Calculated properties

Calculations on Si$_{4}$TaV (space group P2) with r2SCAN yield a nearest neighbours (Si–Si) of 2.45 Å, a nearest neighbours (V–Si) of 2.49 Å and a nearest neighbours (Ta–Si) of 2.57 Å.

With r2SCAN, we obtain for Ca$_{2}$GaSn$_{4}$ (space group I4/mmm) a nearest neighbours (Ca–Ga) of 3.11 Å and a nearest neighbours (Sn–Sn) of 3.11 Å.

With r2SCAN+rVV10, we obtain for PbRuF7 (space group P-1) a nearest neighbours (Ru–F) of 1.86 Å and a nearest neighbours (Pb–F) of 2.29 Å.

Calculations on Br$_{6}$Fr$_{2}$Pd (space group Fm$\bar{3}$m) with r2SCAN+rVV10 yield a nearest neighbours (Pd–Br) of 2.49 Å and a nearest neighbours (Fr–Br) of 3.79 Å.

With r2SCAN, we obtain for Ca$_{6}$PS$_{4}$ (space group Cmcm) a nearest neighbours (Ca–S) of 2.79 Å and a nearest neighbours (Ca–P) of 2.90 Å.

Calculations on K2UHfN4 (space group P2/m) with r2SCAN yield a nearest neighbours (U–N) of 2.14 Å, a nearest neighbours (Hf–N) of 2.20 Å and a nearest neighbours (K–N) of 2.86 Å.

With r2SCAN, we obtain for IrMgNiSn (space group F$\bar{4}$3m) a nearest neighbours (Mg–Ir) of 2.70 Å, a nearest neighbours (Mg–Ni) of 2.70 Å and a nearest neighbours (Ni–Sn) of 2.70 Å.

With r2SCAN+rVV10, we obtain for InTe$_{6}$Zr$_{3}$ (space group P2$_{1}$/m) a nearest neighbours (Zr–Te) of 2.85 Å and a nearest neighbours (In–Te) of 3.20 Å.

Calculations on Cl$_{18}$HLi$_{6}$Zr$_{6}$ (space group P1) with r2SCAN yield a nearest neighbours (Zr–H) of 2.15 Å, a nearest neighbours (Li–Cl) of 2.42 Å and a nearest neighbours (Zr–Cl) of 2.55 Å.

Calculations on Cu$_{4}$Er$_{3}$Sn$_{4}$ (space group Immm) with r2SCAN yield a nearest neighbours (Cu–Cu) of 2.59 Å, a nearest neighbours (Cu–Sn) of 2.60 Å and a nearest neighbours (Er–Sn) of 3.01 Å.

Calculations on CoGaU (space group P$\bar{6}$2m) with r2SCAN yield a nearest neighbours (Co–Ga) of 2.51 Å and a nearest neighbours (U–Co) of 2.79 Å.

Calculations on F$_{7}$Rb$_{3}$V$_{2}$ (space group I4/mmm) with r2SCAN+U yield a nearest neighbours (V–F) of 2.08 Å and a nearest neighbours (Rb–F) of 2.80 Å.

With r2SCAN, we obtain for AlGa$_{2}$Zr$_{6}$ (space group P$\bar{6}$2m) a nearest neighbours (Zr–Al) of 2.78 Å and a nearest neighbours (Zr–Ga) of 2.81 Å.

With r2SCAN, we obtain for Ga$_{3}$Ge$_{2}$PdScY$_{2}$ (space group Amm2) a nearest neighbours (Pd–Ga) of 2.61 Å, a nearest neighbours (Ga–Ge) of 2.67 Å, a nearest neighbours (Sc–Pd) of 2.72 Å and a nearest neighbours (Y–Pd) of 2.92 Å.

With r2SCAN+rVV10, we obtain for Cl$_{6}$Fr$_{5}$In (space group C2/m) a nearest neighbours (In–Cl) of 3.26 Å and a nearest neighbours (Fr–Cl) of 3.47 Å.

Calculations on Ni$_{3}$B (trinickel boride) (space group Pnma) with r2SCAN yield a nearest neighbours (Ni–B) of 2.01 Å.

Calculations on SrSnSi (space group C2/m) with r2SCAN yield a nearest neighbours (Si–Si) of 2.39 Å, a nearest neighbours (Sn–Si) of 2.67 Å and a nearest neighbours (Sr–Si) of 3.15 Å.

Calculations on C$_{8}$H$_{5}$F$_{2}$N$_{3}$S (space group P2$_{1}$/c) with r2SCAN+rVV10 yield a nearest neighbours (H–N) of 1.01 Å, a nearest neighbours (C–H) of 1.08 Å, a nearest neighbours (C–N) of 1.31 Å, a nearest neighbours (C–F) of 1.35 Å, a nearest neighbours (C–C) of 1.38 Å and a nearest neighbours (C–S) of 1.74 Å.

Calculations on ordered Sr$_{3}$Sb$_{1.5}$P$_{0.5}$ (space group P2$_{1}$/c) with r2SCAN+rVV10 yield a nearest neighbours (Sr–P) of 2.97 Å and a nearest neighbours (Sr–Sb) of 3.19 Å.

Calculations on AlAu$_{3}$In (space group P2$_{1}$/m) with r2SCAN yield a nearest neighbours (Au–Al) of 2.62 Å and a nearest neighbours (Au–In) of 2.77 Å.

Calculations on Ti8FeCu3 (space group P4/mmm) with r2SCAN yield a nearest neighbours (Ti–Fe) of 2.55 Å and a nearest neighbours (Ti–Cu) of 2.69 Å.

Calculations on Au$_{4}$Ca$_{2}$Ga$_{3}$Sc (space group P$\bar{4}$m2) with r2SCAN yield a nearest neighbours (Au–Ga) of 2.49 Å, a nearest neighbours (Sc–Au) of 2.73 Å and a nearest neighbours (Ca–Ga) of 3.28 Å.

Calculations on Bi$_{2}$MoSc$_{6}$ (space group P$\bar{6}$2m) with r2SCAN yield a nearest neighbours (Sc–Mo) of 2.74 Å and a nearest neighbours (Sc–Bi) of 3.04 Å.

Calculations on Ag$_{2}$C$_{4}$N$_{4}$S$_{4}$Zn (space group C2/c) with r2SCAN yield a nearest neighbours (C–N) of 1.16 Å, a nearest neighbours (C–S) of 1.63 Å, a nearest neighbours (Zn–N) of 1.95 Å and a nearest neighbours (Ag–S) of 2.56 Å.